Calculated properties

| crystal | symmetry | theory | remark | result | experiment |
|---|---|---|---|---|---|
| Ba3Er2O6 | Cmce | HSE06 | 4f levels left out | computed smallest direct band-gap energy Eg,dir 3.98 eV | - |
| V3F10 | C2/m | r2SCAN+U | - | computed smallest direct band-gap energy Eg,dir 1.20 eV | - |
| SBr2 | Cc | HSE06 | - | computed smallest direct band-gap energy Eg,dir 2.09 eV | - |
| Li2PbMgO4 | I-4m2 | r2SCAN | - | computed smallest direct band-gap energy Eg,dir 2.19 eV | - |
| NaVN2 | I-42d | r2SCAN | - | computed smallest direct band-gap energy Eg,dir 1.86 eV | - |
| KAg3Te2 | P-3m1 | HSEsol | - | computed smallest direct band-gap energy Eg,dir 2.51 eV; crystal density 5.05 g cm⁻³ | - |
| rock-salt magnesium sulfide | - | r2SCANh | - | computed smallest direct band-gap energy Eg,dir 5.24 eV; crystal density 2.66 g cm⁻³; energy above the lowest-energy combination of other phases -853 meV per atom | density 2.68 g/cm³ (pycnometry) |
| arsenopyrite-type OsAsS | - | HSE06 | - | computed smallest direct band-gap energy Eg,dir 1.63 eV | - |
| ordered Rb0.5Na0.5CuO2 | Pmmn | HSE06 | - | computed smallest direct band-gap energy Eg,dir 3.18 eV | - |
| RbAg(NO3)2 | C2 | HSE06 | - | computed smallest direct band-gap energy Eg,dir 4.11 eV | - |
| Ni4FeO5 | I4/m | r2SCAN+U | - | computed smallest direct band-gap energy Eg,dir 2.23 eV | - |
| CoPdCl6 | R-3 | r2SCAN+U | - | computed smallest direct band-gap energy Eg,dir 1.05 eV | - |